Within transition-state theory on rev-vdW-DF2 on r2SCAN+rVV10 geometries, a single O₂ molecule on a free-standing h-BN monolayer containing a ten-atom hole of two fused rings, with one H on each of its 8 rim atoms (side-asymmetric relaxed defect, upper side defined by convention) (remark: not checked against measurements; the molecule can also react with the sheet; rough, by a factor of ten or more; no tunnelling) is found to have a base-10 logarithm of the membrane-crossing rate per opening in s⁻¹ from the gas phase at 1 bar and 25 °C of 5.3 and a base-10 logarithm of the membrane-crossing rate per opening in s⁻¹ from the gas phase at 1 bar and 400 °C of 6.2. one H atom on free-standing monolayer 1H-MoS₂ with O in place of one S of the upper face was studied in transition-state theory on r2SCAN+rVV10 (remark: not checked against measurements; the atom probably desorbs more easily than it passes; rough, by a factor of ten or more; no tunnelling), where its log10 of the rate of crossing the barrier through the sheet in s⁻¹, from where it lands from above, 25 °C equals -10.8, its log10 of the prefactor for crossing the barrier through the sheet in s⁻¹ (from where it lands from above, 25 °C) equals 15.4, its log10 of the rate of crossing the barrier through the sheet in s⁻¹, from where it lands from above, 400 °C equals 2.6 and its log10 of the prefactor for crossing the barrier through the sheet in s⁻¹ (from where it lands from above, 400 °C) equals 14.2. Within transition-state theory on rev-vdW-DF2 on r2SCAN+rVV10 geometries, one H atom on free-standing monolayer 1H-WSe2 with one Se vacancy in the upper face (remark: not checked against measurements; the highest hop lies on one face, not in the crossing; rough, by a factor of ten or more; no tunnelling) is found to have a log10 of the rate of crossing the barrier through the sheet in s⁻¹, from where it lands from above, 25 °C of -26.4 and a log10 of the rate of crossing the barrier through the sheet in s⁻¹, from where it lands from above, 400 °C of -4.3. B/1H-WS₂ (one B atom, free-standing monolayer, one top-side V_S) was studied in transition-state theory on HSE06-D3(BJ) on r2SCAN+rVV10 geometries (remark: not checked against measurements; bonds of the sheet break open; only between two bound sites, not for getting free; rough, by a factor of ten or more; no tunnelling), where its log10 of the rate of crossing the barrier through the sheet in s⁻¹, from where it lands from above, 25 °C equals -36.7 and its log10 of the rate of crossing the barrier through the sheet in s⁻¹, from where it lands from above, 400 °C equals -9.0.